* Ba3Sr3Mg3ZnHg2N3 (space group Pmmm, #47): PBEsol bulk modulus 43 GPa
* Cu2CdSiS4 (space group Pmn21), Ge substituting for Cd, 1 in 4: r²SCAN a 7.759 Å, unit-cell parameter b 6.371 Å, lattice parameter c 6.202 Å, avg. dopant–NN distance (4 neighbors) 2.598 Å, relative change in mean atomic volume 0.240 %
* Hf2Zr2NbN5 (space group Imm2, #44): r²SCAN enthalpy of formation -1.8 eV/atom
* In5Ga3Se8 (space group P3m1, #156), Zn-on-In substitution (Zn_In) (site 5 of 5), 1 in 15: SOGGA11 (remark: doubtful) total magnetic moment per cell 0.002 Bohr magnetons, highest spin moment of any atom 0.000 Bohr magnetons
* YCuO3 (space group Pbcm, #57), N-on-O substitution (N_O) (next to 2 Cu), 1 in 24: HSE06 a 3.740 Å, unit-cell parameter b 12.29 Å, lattice parameter c 5.268 Å, avg. dopant–NN distance (2 neighbors) 1.816 Å, relative change in mean atomic volume 0.597 %
* Mn3Pd7 (space group C2/m, #12), (100) facet, 20.3 Å film: r²SCAN (remark: not the ground state) work function Φ 4.3 eV
* Zr4TiN5 (space group I4/m, #87), neutral Zr vacancy (V_Zr), 30-atom cell: PBEsol density of states within about 0.4 eV of the Fermi energy 0.290 states/eV per atom
* CaLa2ZrO6 (space group P2_1/c, #14), (010) facet, 12.0 Å film: r²SCAN IP 5.5 eV
* SnSi3C (space group Cm, #8), neutral Sn vacancy (V_Sn) (4-fold site), 30-atom cell, from the pure elements: PBEsol ΔEf -0.7 eV
* Mg3MoN4 (space group C2/m, #12), (001) facet, 12.1 Å film: HSE06 IP 4.8 eV
* In4GaAl2As7 (space group R3m, #160), neutral As vacancy (V_As) (site 2 of 7), 42-atom cell, from the pure elements: PET-MAD-S 1.6 (machine-learned potential) ΔEf 3.2 eV
* MgYCu4 (space group F-43m, #216), neutral Cu on the Y site (Cu_Y), 24-atom cell: rMS-RPBEl density of states within about 0.4 eV of the Fermi energy 0.464 states/eV per atom
* sellaite (magnesium fluoride), O-on-F substitution (O_F), 3.12% O: HISS calculated maximum gap around the Fermi energy 6.059 eV, calculated energy gap between occupied and unoccupied states 6.059 eV, total magnetic moment per cell 1 Bohr magnetons, highest spin moment of any atom 0.813 Bohr magnetons [measured: undoped MgF2 (P42/mnm): optical gap = 11.8 eV (single crystal, approximate one-photon absorption edge)]
* PbZn3S4 (space group P-43m, no. 215), boron substituting for zinc, 1 in 12: LDA (remark: doubtful: it includes the strain energy of another functional's geometry) substitution energy 2.5 eV
* Ru3ZnSi2 (space group P4/mmm, #123), (101) facet, 11.1 Å film: r²SCAN γ_surf 2.5 J/m²
* AgCu6 (space group Immm), (110) surface, 10.5 Å film: r²SCAN work function Φ 4.7 eV
* iridium(III) sulfide (space group Pbcn, #60), Pt-on-Ir substitution (Pt_Ir), 1 in 16: SevenNet-l3i5+D3(BJ) (machine-learned potential) substitution energy 0.3 eV
* Nb2Cu, (101) film, about 8 Å thick, with Ag for the outermost Cu: HSE06 density of states within about 0.2 eV of the Fermi energy 0.778 states/eV per atom
* VPd6Cu5 (space group Cmmm, #65), (010) facet, 17.5 Å film: HSE06 work function Φ 4.6 eV
* Ru2IrCo4 (space group R3m, #160), (11-20) facet, 6.5 Å film: optPBE-vdW calculated band-gap energy 0.0 eV
* TiMo3, (010) film, about 9 Å thick ({110} on the underlying cubic axes): PBEsol density of states within about 0.2 eV of the Fermi energy 1.007 states/eV per atom
* BaIrZnIn (space group R3m, #160), neutral Ba vacancy (V_Ba), 32-atom cell: r²SCAN average nearest-neighbor outward relaxation at the defect site 0.014 Å, largest displacement magnitude among host-lattice atoms 0.333 Å
* Cu3Au-type VPt3, Ga-on-vanadium substitution (Ga_V), 1 in 8: PBEsol+DMFT largest persistent d-electron local moment in the paramagnet 1.363 Bohr magnetons, largest instantaneous d-shell moment m_inst 2.215 Bohr magnetons
* Fe5Al3B2 (space group P4/mbm), neutral Al vacancy (15-fold site), 40-atom cell: PBEsol density of states within about 0.4 eV of the Fermi energy 0.886 states/eV per atom, spin polarisation in the vicinity of the Fermi level -54.32 %, highest spin moment of any atom 1.293 Bohr magnetons